First-principles data

WC run on B2 AlNi (Pm-3m), on the lattice of AlCu finished: N(E) within ~0.2 eV of E_F = 0.459 states/eV per atom, mean magnitude of the group velocity on the Fermi surface = 6.924 10⁵ m/s, largest single-site spin moment (m_max) = 0.000 μB
GGA-PBEsol run on Cu₃Ni (#12) finished: atomic volume = 11.0 Å^3/atom
GGA-PBE run on NaLi3Ta2Nb2O12 (Cm), -1.5% biaxial strain in the (001) plane finished: strain energy per atom = 3.006 meV atom⁻¹, average in-plane stress (σ_xx + σ_yy)/2 (tensile > 0) = -1.954 GPa
GFN1-xTB (tight binding) run on anatase (titania), (110) plane strained biaxially by +1%, remaining dimensions unchanged (remark: doubtful) finished: m_e* = 1.09 m₀; vs experiment: unstrained TiO2 (anatase, I41/amd): electron mass 1 m_e (single crystal)